Simulation summary

We ran PBEsol on a (0001)-oriented Mo4Ta surface in R-3m (4.6 Å thin film) and found that its DOS near E_F (about ±0.2 eV) is 1.171 states/eV per atom. When a (110)-oriented CuAuTi2 surface in P4mm (6.8 Å thin film) is calculated with PBEsol, the DOS near E_F (about ±0.2 eV) is 1.047 states/eV per atom. We ran PBE on a (11-20)-oriented Zr2Hf2CN3 surface in R3m (6.4 Å thin film) (remark: doubtful) and found that its DOS near E_F (about ±0.2 eV) is 0.467 states/eV per atom. When the (101) surface of Th2Ag in I4/mcm (9.1 Å film) is calculated with PBEsol, the DOS near E_F (about ±0.2 eV) is 1.360 states/eV per atom. When a (001)-oriented cubic niobium monocarbide surface (9.0 Å thin film) is calculated with PBE, the DOS near E_F (about ±0.2 eV) is 0.392 states/eV per atom. We ran PBEsol on a (101)-oriented Ti2YS4I surface in P4/mmm (8.3 Å thin film) and found that its DOS near E_F (about ±0.2 eV) is 0.577 states/eV per atom. We ran r²SCAN on La2Ni2In in P4/mbm and found that its DOS near E_F (about ±0.2 eV) is 0.623 states/eV per atom. When a (100)-oriented Ni2HfSi2 surface in I4/mmm (7.4 Å thin film) is calculated with PBE, the DOS near E_F (about ±0.2 eV) is 0.819 states/eV per atom. We ran PBE on a slab model of the (10-11) surface of In (indium) (around 12 angstroms thick, outermost indium swapped out for antimony) and found that its DOS near E_F (about ±0.2 eV) is 0.481 states/eV per atom. When VTiC2 in R-3m is calculated with PBE, the DOS near E_F (about ±0.2 eV) is 0.424 states/eV per atom and the average v_F is 4.044 10⁵ m/s. When a (100)-oriented NiCoZrSi2 surface in I-4m2 (7.4 Å thin film) is calculated with PBEsol, the DOS near E_F (about ±0.2 eV) is 0.833 states/eV per atom and the max. atomic spin moment m_s is 0.000 Bohr magnetons. We ran LDA (VWN) on a two-dimensional structure of TaSTe in R3m (3 layers thick) and found that its DOS near E_F (about ±0.2 eV) is 0.997 states/eV per atom.